Relaxed structures from a DFT study of the aqueous cleavage of the Si-O bond of Si(OH)3-OSiH3 (a cluster model of SiO2) by H3PO4; 4 further explicit waters

They can include metastable forms and fragments. Learned potentials proposed many of the starting structures.

The reactants' complex (17 H, 12 O, 1 P and 2 Si atoms, singlet), relaxed in B3LYP-D4 in a continuum of water:
32
pbc="F F F"
O -1.188 1.203 -1.751
Si -0.352 -0.218 -1.9
O -1.154 -1.302 -0.994
O 1.193 0.014 -1.432
O -0.333 -0.752 -3.424
Si -1.03 -1.626 -4.636
O -2.273 1.749 0.661
P -1.444 1.068 1.836
O -0.19 1.835 2.148
O -2.412 1.266 3.089
O -1.265 -0.407 1.526
O 2.252 -1.98 0.125
O 1.794 0.534 3.454
O 1.706 1.999 0.198
O 0.897 -1.551 2.257
H -0.829 2.01 -2.153
H -1.265 -1.058 -0.038
H 1.393 0.794 -0.823
H -2.192 -0.882 -5.178
H -1.477 -2.94 -4.115
H -0.016 -1.819 -5.696
H -1.906 1.587 -0.251
H 1.008 1.992 0.901
H -3.239 0.756 3.05
H 1.465 -1.726 1.416
H 3.203 -1.834 0.245
H 1.656 0.535 4.414
H 1.074 1.104 3.078
H 1.62 2.86 -0.239
H 1.952 -1.28 -0.505
H 1.345 -0.795 2.788
H 0.005 -1.137 1.95

The products' complex (17 H, 12 O, 1 P and 2 Si atoms, singlet), relaxed in B3LYP-D4 in a continuum of water:
32
pbc="F F F"
O -2.054 0.353 0.537
Si -1.222 -0.989 0.183
O -1.033 -1.986 1.445
O -1.891 -1.84 -1.046
O 0.683 2.516 -1.512
Si -0.384 2.374 -2.776
O 2.075 -2.066 -1.168
P 1.785 -0.678 -0.512
O 2.299 -0.844 0.949
O 2.367 0.481 -1.243
O 0.223 -0.51 -0.453
O 1.316 0.831 2.569
O -0.361 2.38 1.005
O 0.162 -2.965 -2.64
O -0.469 -0.88 3.85
H -1.524 1.173 0.738
H -0.859 -1.607 2.344
H -2.684 -2.376 -0.897
H -1.312 3.521 -2.663
H -1.144 1.103 -2.702
H 0.332 2.427 -4.076
H 1.353 -2.423 -1.803
H 1.94 -0.131 1.623
H 1.364 1.79 -1.418
H 0.683 0.291 3.096
H 0.749 1.442 2.039
H -0.659 3.242 1.332
H 0.035 2.543 0.111
H 0.152 -2.57 -3.526
H -0.647 -2.625 -2.196
H -0.053 -1.485 4.485
H -1.223 -0.493 4.323

The reactants' complex (17 H, 12 O, 1 P and 2 Si atoms, singlet), relaxed in B3LYP-D4 in a continuum of water:
32
pbc="F F F"
O -0.197 -2.281 0.058
Si -1.165 -1.177 -0.674
O -2.117 -0.346 0.329
O -0.118 -0.144 -1.435
O -2.099 -1.911 -1.771
Si -3.574 -2.027 -2.506
O 3.576 -0.441 1.495
P 2.34 0.489 1.223
O 2.853 1.896 1.679
O 2.193 0.569 -0.346
O 1.094 0.032 1.893
O -0.057 2.788 -1.304
O 2.611 -2.736 0.604
O 0.822 3.453 1.233
O -1.121 1.459 2.054
H -0.606 -2.951 0.628
H -1.776 0.329 0.978
H 0.112 -0.325 -2.362
H -3.398 -2.819 -3.743
H -4.525 -2.709 -1.598
H -4.079 -0.673 -2.835
H 3.35 -1.378 1.188
H 2.117 2.597 1.537
H 1.676 -2.548 0.367
H -0.204 1.823 -1.345
H -0.927 3.179 -1.477
H 3.021 -3.047 -0.217
H 1.321 0.267 -0.723
H 0.107 2.997 1.724
H 0.572 3.28 0.291
H -0.272 0.944 2.12
H -1.53 1.411 2.931

An intermediate (17 H, 12 O, 1 P and 2 Si atoms, singlet), relaxed in B3LYP-D4 in a continuum of water:
32
pbc="F F F"
O 0.181 -2.468 0.148
Si -0.483 -0.954 -0.155
O -1.539 -0.255 0.951
O 0.121 -0.02 -1.446
O -1.745 -1.644 -1.12
Si -3.085 -1.358 -1.998
O 3.27 -0.739 1.433
P 2.284 0.274 0.756
O 2.499 1.617 1.384
O 2.656 0.271 -0.791
O 0.841 -0.233 0.863
O -0.121 2.739 -1.266
O 2.7 -3.167 0.789
O 0.513 3.188 1.187
O -1.208 1.887 2.542
H -0.324 -3.178 -0.276
H -2.473 -0.46 0.807
H -0.24 -0.248 -2.316
H -2.787 -0.47 -3.155
H -3.62 -2.644 -2.511
H -4.133 -0.7 -1.17
H 3.12 -1.716 1.172
H 1.355 2.599 1.291
H 1.763 -2.984 0.514
H -0.07 1.758 -1.356
H -1.037 2.972 -1.486
H 3.154 -3.459 -0.017
H 1.821 0.211 -1.33
H -0.214 2.723 1.755
H 0.227 3.066 0.21
H -1.351 1.079 1.978
H -2.076 2.314 2.612

An intermediate (17 H, 12 O, 1 P and 2 Si atoms, singlet), relaxed in B3LYP-D4 in a continuum of water:
32
pbc="F F F"
O 0.224 1.088 0.619
Si -0.662 -0.226 1.087
O -0.283 -1.711 0.427
O -2.023 -0.014 2
O -1.865 0.059 -0.405
Si -3.441 0.672 -0.354
O 1.374 -2.798 2.125
P 1.533 -1.446 2.946
O 0.381 -0.524 2.471
O 2.898 -0.789 2.493
O 1.572 -1.697 4.402
O 2.779 0.435 0.133
O -0.845 -0.498 -2.643
O 1.679 0.488 -2.48
O -0.029 2.55 -1.636
H 1.88 0.805 0.341
H -0.737 -2.021 -0.369
H -1.895 -0.043 2.959
H -4.354 -0.303 0.273
H -3.447 1.963 0.361
H -3.805 0.869 -1.775
H 0.78 -2.652 1.338
H -0.042 1.608 -0.182
H -1.462 -0.157 -1.343
H 3.387 1.19 0.171
H 2.917 -0.383 1.573
H 0.113 -0.246 -2.616
H -0.866 -1.455 -2.801
H 2.31 0.423 -3.212
H 2.199 0.36 -1.655
H 0.588 1.95 -2.111
H -0.857 2.503 -2.138
